Computed values

Formula, Space group, Functional, Result
FeRhPdCu, F-43m, r2SCAN, avg. Bader vol. (Fe) 10.2 Å³; avg. Bader vol. (Rh) 16.1 Å³; avg. Bader vol. (Pd) 15.8 Å³; avg. Bader vol. (Cu) 10.8 Å³
Ag2CoCl4, I-42m, r2SCAN+U+rVV10, avg. Bader vol. (Ag) 20.7 Å³; avg. Bader vol. (Co) 13.2 Å³; avg. Bader vol. (Cl) 27.9 Å³
RbNa2AgF8, P-1, r2SCAN, avg. Bader vol. (Rb) 25.6 Å³; avg. Bader vol. (Na) 8.7 Å³; avg. Bader vol. (Ag) 11.1 Å³; avg. Bader vol. (F) 16.0 Å³
Na3CrNp2N6, #12, r2SCAN, avg. Bader vol. (Na) 8.5 Å³; avg. Bader vol. (Cr) 9.3 Å³; avg. Bader vol. (Np) 15.0 Å³; avg. Bader vol. (N) 15.4 Å³
La3Si2, #127, r2SCAN, avg. Bader vol. (La) 27.4 Å³; avg. Bader vol. (Si) 29.7 Å³
K5ReO6, #12, r2SCAN, avg. Bader vol. (K) 19.2 Å³; avg. Bader vol. (Re) 8.9 Å³; avg. Bader vol. (O) 15.5 Å³
RbTl2TaCl8, P2/m, r2SCAN+rVV10, avg. Bader vol. (Rb) 29.4 Å³; avg. Bader vol. (Tl) 32.7 Å³; avg. Bader vol. (Ta) 10.8 Å³; avg. Bader vol. (Cl) 31.8 Å³
Mg3PdCu2, #123, r2SCAN, avg. Bader vol. (Mg) 5.7 Å³; avg. Bader vol. (Pd) 26.6 Å³; avg. Bader vol. (Cu) 24.3 Å³
Mn3P4, #12, r2SCAN, avg. Bader vol. (Mn) 9.7 Å³; avg. Bader vol. (P) 16.5 Å³
ScNi5P, #123, r2SCAN, avg. Bader vol. (Sc) 9.3 Å³; avg. Bader vol. (Ni) 12.5 Å³; avg. Bader vol. (P) 12.7 Å³
La3NiGe2, Pnma, r2SCAN, avg. Bader vol. (La) 25.5 Å³; avg. Bader vol. (Ni) 19.0 Å³; avg. Bader vol. (Ge) 31.2 Å³
Zn2Ga3, #164, r2SCAN, avg. Bader vol. (Zn) 15.9 Å³; avg. Bader vol. (Ga) 19.0 Å³
Ba3YPtRuO9, C2/m, r2SCAN, avg. Bader vol. (Ba) 23.1 Å³; avg. Bader vol. (Y) 11.6 Å³; avg. Bader vol. (Pt) 12.1 Å³; avg. Bader vol. (Ru) 9.7 Å³; avg. Bader vol. (O) 13.3 Å³
PdSe2S2, #2, r2SCAN, avg. Bader vol. (Pd) 16.2 Å³; avg. Bader vol. (Se) 23.6 Å³; avg. Bader vol. (S) 21.1 Å³
TeI3Br, #31, r2SCAN+rVV10, avg. Bader vol. (Te) 27.6 Å³; avg. Bader vol. (I) 43.3 Å³; avg. Bader vol. (Br) 40.8 Å³
SrMg2RhGa, P4/mmm, r2SCAN, avg. Bader vol. (Sr) 22.8 Å³; avg. Bader vol. (Mg) 10.8 Å³; avg. Bader vol. (Rh) 48.1 Å³; avg. Bader vol. (Ga) 27.5 Å³
VCrB3, Cmcm, r2SCAN, avg. Bader vol. (V) 8.8 Å³; avg. Bader vol. (Cr) 8.2 Å³; avg. Bader vol. (B) 8.0 Å³
Co3InN, Pm-3m, r2SCAN, avg. Bader vol. (Co) 10.8 Å³; avg. Bader vol. (In) 15.3 Å³; avg. Bader vol. (N) 8.2 Å³
MgCr2Pd9, P4/mmm, r2SCAN, avg. Bader vol. (Mg) 5.4 Å³; avg. Bader vol. (Cr) 10.7 Å³; avg. Bader vol. (Pd) 16.9 Å³
Zr10GaSb6, #162, r2SCAN, avg. Bader vol. (Zr) 17.0 Å³; avg. Bader vol. (Ga) 23.2 Å³; avg. Bader vol. (Sb) 29.6 Å³
ZrTi3, #25, r2SCAN, avg. Bader vol. (Zr) 22.9 Å³; avg. Bader vol. (Ti) 17.6 Å³
Pt7SnGe2, #139, r2SCAN, avg. Bader vol. (Pt) 18.4 Å³; avg. Bader vol. (Sn) 13.7 Å³; avg. Bader vol. (Ge) 10.8 Å³
Ba2Au3ZnSn4, #115, r2SCAN, avg. Bader vol. (Ba) 27.1 Å³; avg. Bader vol. (Au) 28.4 Å³; avg. Bader vol. (Zn) 19.4 Å³; avg. Bader vol. (Sn) 25.6 Å³
Pa2SeCl8, #12, r2SCAN+rVV10, avg. Bader vol. (Pa) 18.5 Å³; avg. Bader vol. (Se) 43.0 Å³; avg. Bader vol. (Cl) 33.0 Å³
Rb4HgF6, #167, r2SCAN, avg. Bader vol. (Rb) 25.7 Å³; avg. Bader vol. (Hg) 17.1 Å³; avg. Bader vol. (F) 16.7 Å³
Ba3EuBr8, #139, r2SCAN+rVV10, avg. Bader vol. (Ba) 27.4 Å³; avg. Bader vol. (Eu) 22.0 Å³; avg. Bader vol. (Br) 39.1 Å³
KCo2As2, #139, r2SCAN, avg. Bader vol. (K) 19.8 Å³; avg. Bader vol. (Co) 12.7 Å³; avg. Bader vol. (As) 25.2 Å³
BaMg6Zn6, #71, r2SCAN, avg. Bader vol. (Ba) 27.4 Å³; avg. Bader vol. (Mg) 8.9 Å³; avg. Bader vol. (Zn) 27.9 Å³
NiPdCu, I4mm, r2SCAN, avg. Bader vol. (Ni) 11.1 Å³; avg. Bader vol. (Pd) 15.0 Å³; avg. Bader vol. (Cu) 11.2 Å³
KZn2TlSb2, #164, r2SCAN+rVV10, avg. Bader vol. (K) 22.9 Å³; avg. Bader vol. (Zn) 20.8 Å³; avg. Bader vol. (Tl) 32.0 Å³; avg. Bader vol. (Sb) 40.7 Å³
Sc3RuGaAl2Ge2, #38, r2SCAN, avg. Bader vol. (Sc) 11.5 Å³; avg. Bader vol. (Ru) 30.4 Å³; avg. Bader vol. (Ga) 17.3 Å³; avg. Bader vol. (Al) 9.1 Å³; avg. Bader vol. (Ge) 28.0 Å³
MgIrSb, #62, r2SCAN, avg. Bader vol. (Mg) 6.3 Å³; avg. Bader vol. (Ir) 28.7 Å³; avg. Bader vol. (Sb) 22.4 Å³